According to r2SCAN with HSE06 band edges, V_{Ca} in Ba₂CaO₆Pd₃ (Fmmm) (under the most favorable growth conditions for the defect) (remark: further charges may be stable) has a formation energy (E_F = E_g/2) of 0.33 eV.
At the HSE06 level, the HfPd₄Sb₄Ti₂ (101) surface (I4̄2m) (top layer Sb, then Pd, from the bulk band edges) shows an E_vac − E_VBM of 5.00 eV.
According to r2SCAN, the La₂Si₂Y (100) surface (P4/mbm) (top layer La, then Si) has a directionally averaged tensile surface stress of 0.8 N/m.
At the r2SCAN level, diffusion of Al-site Si via Al vacancies in θ-Al₂O₃ (-2 charge state) (remark: this method missed its lab check) shows an activation energy for migration along [0 1 0] of 3.35 eV.
At the r2SCAN level, the (0001) surface of Nb5Si3B (P63/mcm) (ending in Nb3Si3 over Nb2B and, on the other side, ending in Nb2B over Nb3Si3) shows an average surface energy of 2.54 J m⁻² and a mean tensile surface stress averaged over in-plane directions of 1.2 N/m.
At the r2SCAN with HSE06 band edges level, V_{W} in tetragonal CaO₄W shows an unpaired-electron count n_unp at a net charge of +2 of 0.00, an unpaired-electron count n_unp at a net charge of +1 of 1, an unpaired-electron count n_unp at a net charge of 0 of 0.00, an unpaired-electron count n_unp at a net charge of -1 of 1, an unpaired-electron count n_unp at a net charge of -2 of 2 and an unpaired-electron count n_unp at a net charge of -3 of 1.
At the DD-RSH-CAM level, Li_{Mg} in olivine-type Mg₂S₄Si (Pnma) (Wyckoff position 4c at (0.23, 0.25, 0.49)) shows an ε(+1/−1) − E_v of 1.10 eV and an E_c − ε(+1/−1) of 3.69 eV.
According to HSE06, a disordered solid solution of LaV₀.₂₅As₀.₇₅O₄ (P2₁/c) has a calculated electronic band gap E_g with SOC included of 5.40 eV.
According to HSE06, the HoK₃O₈P₂ (100) surface (P2₁/m) (top layer half a plane of K, then O, from the bulk band edges) (remark: 4f levels left out) has an electron affinity (EA) of -1.66 eV.
According to HSE06, the BeCdP₄Sn₂ (101) surface (I4̄) (top layer half a plane of Cd, then P, from the bulk band edges) has an electron affinity (EA) of 3.59 eV.
At the r2SCAN level, the (V_{La}–V_{O}) defect complex in hexagonal La₂O₃ (remark: v_La–v_O(-5) may not be converged) shows a binding energy of the complex (V_{La}′′′ + V_{O}′′ -> (V_{La}–V_{O})′′′′′, positive means attraction) of -0.53 eV.
According to r2SCAN, the Al₁₀Mn (100) surface (Fd3̄m) (top layer half a plane of Al, then 2 Al) has a work function of 4.20 eV.
According to HSE06, the O₂Si (110) surface (Cc) (top layer O, then SiO, from the bulk band edges) has an E_vac − E_VBM of 10.84 eV. Measurements on O2Si (amorphous) find an ionisation energy of 9.4 eV.
At the r2SCAN with HSE06 band edges level, Ni_{Ge} in diamond-cubic Ge (remark: further charges may be stable) shows an ε(0/−1) − E_v of 0.27 eV, an E_c − ε(0/−1) of 0.50 eV, an ε(−1/−2) − E_v of 0.58 eV and an E_c − ε(−1/−2) of 0.19 eV. Measurements on Ge (Fd-3m) find a defect level above the valence band of 0.22 eV (for Ni, acceptor), a defect level below the conduction band of 0.3 eV (for Ni, acceptor, upper level), a defect level above the valence band of 0.22 eV (for Ni, double acceptor, first ionization) and a defect level below the conduction band of 0.3 eV (for Ni, double acceptor, A2- state, resistivity).
At the r2SCAN+rVV10 level, BeF₄Sn (P2₁/m) shows a minimum beryllium–fluorine bond distance d_min of 1.54 Å and a minimum tin–fluorine bond distance d_min of 2.13 Å.
According to r2SCAN with HSE06 band edges, C on Sn's site in rutile SnO2 (P42/mnm) (remark: further charges may be stable) has an unpaired-electron count n_unp at a net charge of +1 of 1 and an unpaired-electron count n_unp at a net charge of 0 of 0.00.
At the r2SCAN+rVV10 level, the BaGa₂Sb₂ (011) surface (Pnma) (top layer Sb, then Ga) shows an E_surf of 0.60 J m⁻².
According to r2SCAN+rVV10, the Bi₃O₂Sr₇ (101) surface (I4/mmm) (top layer half a plane of Sr, then SrO) has an E_surf of 0.59 J m⁻².
At the r2SCAN with HSE06 band edges level, Er_{Na} in NaO₄RhZr (Imma) (remark: further charges may be stable; 4f levels left out) shows an ε(+2/0) − E_v of 1.48 eV and an E_c − ε(+2/0) of 1.60 eV.
According to r2SCAN, V_{Ge}× in Co₂Ge (Pnma) (under germanium-rich conditions) (remark: ends as Co on Ge's site beside a vacancy of Co) has an E_f (unrelaxed) of 2.32 eV and a ΔM_net of 4.7 Bohr magnetons.
According to r2SCAN+rVV10 with HSE06 band edges, Ni_{W} in 2H-S₂W (P6₃/mmc) has an ε(+1/0) − E_v of 0.04 eV, an E_c − ε(+1/0) of 1.62 eV, an ε(0/−1) − E_v of 0.70 eV, an E_c − ε(0/−1) of 0.96 eV, an ε(−1/−2) − E_v of 1.40 eV and an E_c − ε(−1/−2) of 0.26 eV.
At the r2SCAN+U level, the trirutile O₆V₂W (100) surface (top layer 3 O, then V₂W, from the bulk band edges) shows an E_vac − E_VBM of 6.34 eV.
According to HSE06, the (La_{Hf}–Zr_{Hf}) defect complex in HfO₂ (Pca2₁) (remark: the host may rearrange around La_Hf–Zr_Hf(+1)) has a total magnetization for charge state q = +1 of 2 Bohr magnetons.
According to r2SCAN with HSE06 band edges, F_{O} in Ca₂LaNbO₆ (Pc) (at (0.97, 0.47, 0.81), Wyckoff 2a) (remark: further charges may be stable) has a ZPL for capture of a valence-band hole (initial charge state 0) of 4.22 eV, a Franck–Condon shift for hole capture at charge 0 of 1.04 eV, a ⟨ħω⟩ (h⁺ capture, initial q = 0) of 73 meV, a lower limit of the Huang-Rhys parameter for hole capture at q = 0 of 14.4, a crossing-point barrier for nonradiative multiphonon hole capture by the center in charge state 0 of 2.41 eV and an emission maximum assuming radiative hole capture by a center of charge 0 of 3.17 eV.
At the HSE06 level, N_{O} in CaO₆V₂ (C2/m) (atomic position 4i: 0.25, 0, 0.4) (remark: further charges may be stable) shows an ε(+3/+2) − E_v of 1.25 eV, an E_c − ε(+3/+2) of 3.26 eV, an ε(+2/+1) − E_v of 1.46 eV, an E_c − ε(+2/+1) of 3.05 eV, an ε(+1/0) − E_v of 1.52 eV and an E_c − ε(+1/0) of 2.99 eV.
At the r2SCAN with HSE06 band edges level, Asᵢ in CuAu-I AlAs₂Ga (under the most favorable growth conditions for the defect) shows a formation energy (E_F = E_g/2) of 3.33 eV.
At the r2SCAN level, the (Al_{Zr}–Ga_{Hf}) defect complex in HfO₄Zr (Pc) (alloy in an ordered configuration) shows a metastable ε(−1/−2) − E_v of 0.40 eV.
At the r2SCAN level, V_{Zn}× in defect chalcopyrite Ga₂Se₄Zn (under zinc-rich conditions) shows an E_form of 3.61 eV.
According to HSE06, the (B_{Si}–P_{C}) defect complex in 4H-CSi (remark: B_Si–P_C(0) can rearrange into a lower defect; shallow levels aren't counted) has an energetically favoured charge state throughout the gap of 0 e.
At the HSE06 level, N on S's site in InSbS3 (Pnma) (site 4c at 0.31 0.25 0.21) shows an ε(+3/−1) − E_v of 0.81 eV and an E_c − ε(+3/−1) of 1.33 eV.
At the r2SCAN with HSE06 band edges level, Si_{Ga} in AlGaS₄Sr (P4/nbm) (under the most favorable growth conditions for the defect) (remark: further charges may be stable) shows a formation energy (E_F = E_g/2) of -0.10 eV.
According to r2SCAN+rVV10 with HSE06 band edges, S vacancy in Ag2In2Se3S (C2) (in the growth that favours it most) has an energy of formation for net charge +2 with the electron chemical potential at the VBM of 1.10 eV, an energy of formation for net charge 0 with the electron chemical potential at the VBM of 1.49 eV, an energy of formation for net charge -1 with the electron chemical potential at the VBM of 2.71 eV and an energy of formation for net charge -2 with the electron chemical potential at the VBM of 4.26 eV.